Computed values

At the r²SCAN + spin-orbit coupling + Boltzmann transport with a constant mean free path level, hexagonal BaPtSb [P-6m2] (structure optimized with r2SCAN) (remark: the same calculation in r2SCAN missed its lab check; without dispersion, so weakly bound layers or chains may lie too far apart; so anisotropic that a polycrystal's value can lie far from the mean) shows a Hall carrier concentration n_H at 295 K (from the magnitude of the mean R_H) of 0.947 ×10²² cm⁻³ and a Hall mobility μ_H at 295 K per nanometer of mean free path of 3.68 cm² V⁻¹ s⁻¹.

At the LAK + Boltzmann transport with a constant mean free path level, tetragonal BaIr2P2 [I4/mmm] (structure optimized with r2SCAN) (remark: the same calculation in r2SCAN missed its lab check) shows a Hall carrier concentration n_H at 295 K (from the magnitude of the mean R_H) of 8.13 ×10²² cm⁻³ and a Hall mobility μ_H at 295 K per nanometer of mean free path of 0.510 cm² V⁻¹ s⁻¹.

According to r²SCAN + Boltzmann transport with a constant mean free path, orthorhombic LiSrGe2 [Pnma] (DFT-r2SCAN optimised structure, b_0 < a_0 < c_0) (remark: this method missed its lab check; so anisotropic that a polycrystal's value can lie far from the mean) has a Hall carrier concentration n_H at 295 K (from the magnitude of the mean R_H) of 1.34 ×10²² cm⁻³ and a Hall mobility μ_H at 295 K per nanometer of mean free path of 1.47 cm² V⁻¹ s⁻¹.

At the HSE06 + Boltzmann transport with a constant mean free path level, hexagonal LuIrSn [P-62m] (structure optimized with r2SCAN) (remark: the same calculation in r2SCAN missed its lab check; so anisotropic that a polycrystal's value can lie far from the mean) shows a Hall carrier concentration n_H at 295 K (from the magnitude of the mean R_H) of 1.46 ×10²² cm⁻³ and a Hall mobility μ_H at 295 K per nanometer of mean free path of 2.36 cm² V⁻¹ s⁻¹.

At the r²SCAN + spin-orbit coupling + Boltzmann transport with a constant mean free path level, hexagonal ZrRhGa [P-62m] (structure optimized with r2SCAN) (remark: the same calculation in r2SCAN missed its lab check; so anisotropic that a polycrystal's value can lie far from the mean) shows a Hall carrier concentration n_H at 295 K (from the magnitude of the mean R_H) of 6.54 ×10²² cm⁻³ and a Hall mobility μ_H at 295 K per nanometer of mean free path of 0.524 cm² V⁻¹ s⁻¹.

At the HSE06 + Boltzmann transport with a constant mean free path level, CaBe2Ge2-type SrPt2As2 (structure optimized with r2SCAN) (remark: the same calculation in r2SCAN missed its lab check; so anisotropic that a polycrystal's value can lie far from the mean) shows a Hall carrier concentration n_H at 295 K (from the magnitude of the mean R_H) of 3.01 ×10²² cm⁻³ and a Hall mobility μ_H at 295 K per nanometer of mean free path of 1.31 cm² V⁻¹ s⁻¹.

According to HSE06 + Boltzmann transport with a constant mean free path, La2H5 [I41/amd] (r2SCAN structure) (remark: the same calculation in r2SCAN missed its lab check; the mean Hall coefficient's sign depends on the scattering that is assumed) has a Hall carrier concentration n_H at 295 K (from the magnitude of the mean R_H) of 2.04 ×10²² cm⁻³ and a Hall mobility μ_H at 295 K per nanometer of mean free path of 0.677 cm² V⁻¹ s⁻¹.

According to r²SCAN + spin-orbit coupling + Boltzmann transport with a constant mean free path, CsCl-type YCu (structure optimized with r2SCAN) (remark: the same calculation in r2SCAN missed its lab check) has a Hall carrier concentration n_H at 295 K (from the magnitude of the mean R_H) of 5.30 ×10²² cm⁻³ and a Hall mobility μ_H at 295 K per nanometer of mean free path of 1.04 cm² V⁻¹ s⁻¹.

According to r²SCAN + spin-orbit coupling + Boltzmann transport with a constant mean free path, hexagonal Y5Si3C [P6_3/mcm] (structure optimized with r2SCAN) (remark: the same calculation in r2SCAN missed its lab check; so anisotropic that a polycrystal's value can lie far from the mean) has a Hall carrier concentration n_H at 295 K (from the magnitude of the mean R_H) of 1.73 ×10²² cm⁻³ and a Hall mobility μ_H at 295 K per nanometer of mean free path of 1.18 cm² V⁻¹ s⁻¹.

According to PBEsol + Boltzmann transport with a constant mean free path, skutterudite LaRu4Sb12 (structure optimized with r2SCAN) (remark: the same calculation in r2SCAN missed its lab check) has a Hall carrier concentration n_H at 295 K (from the magnitude of the mean R_H) of 0.387 ×10²² cm⁻³ and a Hall mobility μ_H at 295 K per nanometer of mean free path of 4.32 cm² V⁻¹ s⁻¹.

According to HSE06 + Boltzmann transport with a constant mean free path, orthorhombic YIrSn [Pnma] (DFT-r2SCAN optimised structure, b_0 < a_0 < c_0) (remark: the same calculation in r2SCAN missed its lab check; so anisotropic that a polycrystal's value can lie far from the mean) has a Hall carrier concentration n_H at 295 K (from the magnitude of the mean R_H) of 5.20 ×10²² cm⁻³ and a Hall mobility μ_H at 295 K per nanometer of mean free path of 0.667 cm² V⁻¹ s⁻¹.

At the HSE06 + Boltzmann transport with a constant mean free path level, LuNi2Si2 [I4/mmm] (r2SCAN structure) (remark: the same calculation in r2SCAN missed its lab check) shows a Hall carrier concentration n_H at 295 K (from the magnitude of the mean R_H) of 32.8 ×10²² cm⁻³ and a Hall mobility μ_H at 295 K per nanometer of mean free path of 0.197 cm² V⁻¹ s⁻¹.

According to PBEsol + Boltzmann transport with a constant mean free path, orthorhombic NbPt3 [Pmmn] (structure optimized with r2SCAN, axes chosen so that b > c > a) (remark: the same calculation in r2SCAN missed its lab check; so anisotropic that a polycrystal's value can lie far from the mean) has a Hall carrier concentration n_H at 295 K (from the magnitude of the mean R_H) of 2.07 ×10²² cm⁻³ and a Hall mobility μ_H at 295 K per nanometer of mean free path of 2.05 cm² V⁻¹ s⁻¹.

At the r²SCAN + Boltzmann transport with a constant mean free path level, hexagonal Y2Ni12P7 [P-6] (structure optimized with r2SCAN) (remark: this method missed its lab check; so anisotropic that a polycrystal's value can lie far from the mean) shows a Hall carrier concentration n_H at 295 K (from the magnitude of the mean R_H) of 1.66 ×10²² cm⁻³ and a Hall mobility μ_H at 295 K per nanometer of mean free path of 1.35 cm² V⁻¹ s⁻¹.

According to PBEsol + Boltzmann transport with a constant mean free path, cubic ScNi2Ga [Fm-3m] (structure optimized with r2SCAN) (remark: the same calculation in r2SCAN missed its lab check) has a Hall carrier concentration n_H at 295 K (from the magnitude of the mean R_H) of 5.76 ×10²² cm⁻³ and a Hall mobility μ_H at 295 K per nanometer of mean free path of 1.25 cm² V⁻¹ s⁻¹.

At the r²SCAN + spin-orbit coupling + Boltzmann transport with a constant mean free path level, hexagonal Zr5Sb3Se [P6_3/mcm] (structure optimized with r2SCAN) (remark: the same calculation in r2SCAN missed its lab check) shows a Hall carrier concentration n_H at 295 K (from the magnitude of the mean R_H) of 2.82 ×10²² cm⁻³ and a Hall mobility μ_H at 295 K per nanometer of mean free path of 1.03 cm² V⁻¹ s⁻¹.

According to HSE06 + Boltzmann transport with a constant mean free path, orthorhombic HfCuSi [Pnma] (DFT-r2SCAN optimised structure, b_0 < a_0 < c_0) (remark: the same calculation in r2SCAN missed its lab check) has a Hall carrier concentration n_H at 295 K (from the magnitude of the mean R_H) of 2.24 ×10²² cm⁻³ and a Hall mobility μ_H at 295 K per nanometer of mean free path of 1.47 cm² V⁻¹ s⁻¹.

At the HSE06 + Boltzmann transport with a constant mean free path level, D019 MoRh3 (structure optimized with r2SCAN) (remark: the same calculation in r2SCAN missed its lab check) shows a Hall carrier concentration n_H at 295 K (from the magnitude of the mean R_H) of 6.76 ×10²² cm⁻³ and a Hall mobility μ_H at 295 K per nanometer of mean free path of 0.977 cm² V⁻¹ s⁻¹.

At the HSE06 + Boltzmann transport with a constant mean free path level, Td-tungsten telluride (r2SCAN-relaxed structure, a < b < c) (remark: the same calculation in r2SCAN missed its lab check; without dispersion, so weakly bound layers or chains may lie too far apart; its Fermi surface is small, so slight doping could change this greatly; this method found a gap on its coarse mesh, which may be false; so anisotropic that a polycrystal's value can lie far from the mean) shows a Hall carrier concentration n_H at 295 K (from the magnitude of the mean R_H) of 0.229 ×10²² cm⁻³ and a Hall mobility μ_H at 295 K per nanometer of mean free path of 0.809 cm² V⁻¹ s⁻¹.

At the r²SCAN + spin-orbit coupling + Boltzmann transport with a constant mean free path level, tungsten aluminum boride MAB phase (structure optimized with r2SCAN, axes chosen so that b > a > c) (remark: the same calculation in r2SCAN missed its lab check; so anisotropic that a polycrystal's value can lie far from the mean) shows a Hall carrier concentration n_H at 295 K (from the magnitude of the mean R_H) of 0.533 ×10²² cm⁻³ and a Hall mobility μ_H at 295 K per nanometer of mean free path of 4.56 cm² V⁻¹ s⁻¹.

At the r²SCAN + spin-orbit coupling + Boltzmann transport with a constant mean free path level, hexagonal TaReSi [P-62m] (structure optimized with r2SCAN) (remark: the same calculation in r2SCAN missed its lab check; the mean Hall coefficient's sign depends on the scattering that is assumed; may not be converged) shows a Hall carrier concentration n_H at 295 K (from the magnitude of the mean R_H) of 9.47 ×10²² cm⁻³ and a Hall mobility μ_H at 295 K per nanometer of mean free path of 0.364 cm² V⁻¹ s⁻¹.

According to LAK + Boltzmann transport with a constant mean free path, orthorhombic YAlGe [Cmcm] (structure optimized with r2SCAN, axes chosen so that b > c > a) (remark: the same calculation in r2SCAN missed its lab check; so anisotropic that a polycrystal's value can lie far from the mean) has a Hall carrier concentration n_H at 295 K (from the magnitude of the mean R_H) of 1.56 ×10²² cm⁻³ and a Hall mobility μ_H at 295 K per nanometer of mean free path of 1.93 cm² V⁻¹ s⁻¹.

According to r²SCAN + Boltzmann transport with a constant mean free path, alpha-zirconium monosilicide [Pnma] (crystal structure from r²SCAN, cell edges b, c, a in order of increasing length) (remark: this method missed its lab check; the bands' parts of the mean Hall coefficient nearly cancel, so unequal scattering could change even its sign) has a Hall carrier concentration n_H at 295 K (from the magnitude of the mean R_H) of 0.691 ×10²² cm⁻³ and a Hall mobility μ_H at 295 K per nanometer of mean free path of 2.92 cm² V⁻¹ s⁻¹.

According to r²SCAN + Boltzmann transport with a constant mean free path, tetragonal YCu2Ge2 [I4/mmm] (structure optimized with r2SCAN) (remark: this method missed its lab check) has a Hall carrier concentration n_H at 295 K (from the magnitude of the mean R_H) of 1.81 ×10²² cm⁻³ and a Hall mobility μ_H at 295 K per nanometer of mean free path of 1.93 cm² V⁻¹ s⁻¹.

According to r²SCAN + spin-orbit coupling + Boltzmann transport with a constant mean free path, tetragonal BaNiSn3 [I4mm] (structure optimized with r2SCAN) (remark: the same calculation in r2SCAN missed its lab check) has a Hall carrier concentration n_H at 295 K (from the magnitude of the mean R_H) of 4.73 ×10²² cm⁻³ and a Hall mobility μ_H at 295 K per nanometer of mean free path of 0.627 cm² V⁻¹ s⁻¹.

At the HSE06 + Boltzmann transport with a constant mean free path level, hexagonal TlBi2 [P6/mmm] (structure optimized with r2SCAN) (remark: the same calculation in r2SCAN missed its lab check; without dispersion, so weakly bound layers or chains may lie too far apart; the lattice has imaginary phonons at 295 K in one or more functionals) shows a Hall carrier concentration n_H at 295 K (from the magnitude of the mean R_H) of 3.41 ×10²² cm⁻³ and a Hall mobility μ_H at 295 K per nanometer of mean free path of 1.75 cm² V⁻¹ s⁻¹.

At the LAK + Boltzmann transport with a constant mean free path level, La3Os [Pnma] (r2SCAN structure, axes c < a < b) (remark: the same calculation in r2SCAN missed its lab check) shows a Hall carrier concentration n_H at 295 K (from the magnitude of the mean R_H) of 9.84 ×10²² cm⁻³ and a Hall mobility μ_H at 295 K per nanometer of mean free path of 0.181 cm² V⁻¹ s⁻¹.

At the HSE06 + Boltzmann transport with a constant mean free path level, Pt2Ga [Pmma] (r2SCAN structure, axes b < c < a) (remark: the same calculation in r2SCAN missed its lab check) shows a Hall carrier concentration n_H at 295 K (from the magnitude of the mean R_H) of 0.698 ×10²² cm⁻³ and a Hall mobility μ_H at 295 K per nanometer of mean free path of 1.57 cm² V⁻¹ s⁻¹.

At the LAK + Boltzmann transport with a constant mean free path level, La3Pd4Zn4 [Immm] (r2SCAN structure, axes a < b < c) (remark: the same calculation in r2SCAN missed its lab check) shows a Hall carrier concentration n_H at 295 K (from the magnitude of the mean R_H) of 3.34 ×10²² cm⁻³ and a Hall mobility μ_H at 295 K per nanometer of mean free path of 1.04 cm² V⁻¹ s⁻¹.

According to HSE06 + Boltzmann transport with a constant mean free path, Lu5Au2Te2 [Cmce] (r2SCAN structure, axes b < c < a) (remark: the same calculation in r2SCAN missed its lab check; without dispersion, so weakly bound layers or chains may lie too far apart; so anisotropic that a polycrystal's value can lie far from the mean) has a Hall carrier concentration n_H at 295 K (from the magnitude of the mean R_H) of 0.582 ×10²² cm⁻³ and a Hall mobility μ_H at 295 K per nanometer of mean free path of 2.76 cm² V⁻¹ s⁻¹.

At the PBEsol + Boltzmann transport with a constant mean free path level, tetragonal Hf3Ir5B2 [P4/mbm] (structure optimized with r2SCAN) (remark: the same calculation in r2SCAN missed its lab check; so anisotropic that a polycrystal's value can lie far from the mean; numerically unsure, as it hardly conducts in one direction) shows a Hall carrier concentration n_H at 295 K (from the magnitude of the mean R_H) of 0.170 ×10²² cm⁻³.

At the r²SCAN + spin-orbit coupling + Boltzmann transport with a constant mean free path level, rhombohedral K4Au7Ge2 [R-3m] (structure optimized with r2SCAN) (remark: the same calculation in r2SCAN missed its lab check) shows a Hall carrier concentration n_H at 295 K (from the magnitude of the mean R_H) of 0.587 ×10²² cm⁻³ and a Hall mobility μ_H at 295 K per nanometer of mean free path of 2.37 cm² V⁻¹ s⁻¹.